At the HSE06 + Boltzmann transport with a constant relaxation time level, HfPtGa (P-62c) (r²SCAN geometry) (remark: the same calculation in r2SCAN missed its lab check on Hall coefficients for a constant mean free path; a component's sign depends on the scattering that is assumed; so anisotropic that a polycrystal's value can lie far from the mean) shows a 295 K ordinary Hall coeff. (low field, B along a, − for electrons, + for holes) of -6.47 ×10⁻¹⁰ m³/C, a low-field ordinary RH (295 K, H ∥ c) of -19.4 ×10⁻¹⁰ m³/C and an orientationally averaged weak-field ordinary Hall coefficient at 295 K of -10.8 ×10⁻¹⁰ m³/C.